Calculated properties

Formula  Space group  System  Method  Remark  Largest spin moment on one atom [μB]
LiMnBO3 (lithium manganese borate)  P-6  -  BEEF-vdW  not the ground state  4.495
Hf2MoO6  C2/m  -  EV93  -  1.794
NpCl3 (neptunium(III) chloride)  P6_3/m  (0001) surface, 4.2 Å slab  HSE06  -  3.928
FeWO4Cl  P4/nmm  sheet, layer count 1  HISS  not the ground state  4.152
NaBiHf2O6  C2/m  Nb on the Hf site (Nb_Hf), 1-in-6 replacement  r²SCAN  doubtful: differences from other cells or methods may come from unequal k-meshes, smearings or other settings  0.430
Pd3V2S8  -  P on the S site (P_S) (3-fold site) in a sheet, with 3.12% phosphorus  HISS  -  1.121
CaMnF6 (0 1 0) surface  C2/m  5.7 Å slab  HSE06  doubtful: the result may have an error that comes from the set-up or the analysis  2.572
BaCrSn2F8  P-1  -  rVV10  -  3.073
Ca2VO3  Immm  -  r2SCAN+D3(BJ)-ATM  -  2.324
CrOCl (chromium(III) oxide chloride)  Pmmn  sheet, layer count 2  HSE06  -  2.939
Gd2OS2 (0 1 0) surface  P2_1/c  10.4 Å slab  r²SCAN  -  6.929
Li3CeBi2  C2/m  -  GGA-PBEsol  -  0.920
Sr2CuP2O8  C2/m  (001) surface, 18.8 Å film  r²SCAN  not the ground state  0.700
FeCu4Se4  I-42m  -  HSE06  -  3.564
Al14GeP10Sb5  C2  -  r²SCAN  -  0.135
Na2NiGaF7  Imma  -  N12  not the ground state  1.656
MoTlOI4  C2  -  HISS  not the ground state  0.532
NiGaF6 (10-10) surface  R-3  7.1 Å slab  HSE06  -  2.187
Ag2MnCr2S6 (0 1 0) surface  C2/m  10.2 Å slab  HSE06  -  3.564
Na2AuCoO4  Amm2  -  r2SCAN+rVV10  not the ground state  1.619
KFeAgF6  C2  -  HSE06  -  4.204
Sr2CuGe2O7 (1 0 0) surface  P-42_1m  4.1 Å slab  GGA-PBEsol  -  0.534
Ba2RuH6  Fm-3m  neutral Ba monovacancy (V_Ba), periodic cell with 36 atoms  r²SCAN  doubtful: the result may have an error that comes from the set-up or the analysis  0.310
La2ZnVO6 (11-20) surface  R-3  8.4 Å slab  r²SCAN  doubtful: the result may have an error that comes from the set-up or the analysis  0.825
BaUSi2O8  Cmcm  neutral O monovacancy (V_O) (site 3 of 5), periodic cell with 24 atoms  r²SCAN  doubtful: differences from other cells or methods may come from unequal k-meshes, smearings or other settings  1.667
ZrMo3S5Te3  P3m1  neutral S interstitial, 36-atom cell  HSEsol  -  0.290
LiYW2O8 (lithium yttrium double tungstate)  P2/c  neutral W on the Y site (W_Y), periodic cell with 48 atoms  r²SCAN  doubtful: differences from other cells or methods may come from unequal k-meshes, smearings or other settings  1.379
CoTcCl6  P-31m  neutral interstitial H atom (H_i), periodic cell with 24 atoms  HSE06  -  2.627
Yb4Rh7Sb6  Im-3m  Co on the Rh site (Co_Rh) (6-fold site), 1-in-14 replacement  r²SCAN  -  1.660
BaCoTe2O8 (1 0 0) surface  C2/m  12.7 Å slab  HSE06  -  2.679
ZrV2SnSe8  C2  sheet, 2 layers  rMS-RPBEl  -  1.388
USiS  P4/nmm  -  HSE06  -  1.804